DFT results

HSE06 predicts that Tc on Al's site in wurtzite AlN (space group P63mc) (charge -2, spin 2, about Cs symmetry, nucleus: Al with 4 N at 1.82 to 1.91 Å, 3.33 Å from the atom with the most spin, mean of 2 alike) (remark: the isotropic part lacks core polarization) has an isotropic ²⁷Al hyperfine coupling a of 3.64 MHz and an axial ²⁷Al hyperfine coupling b (A∥ = a + 2b) of 0.43 MHz.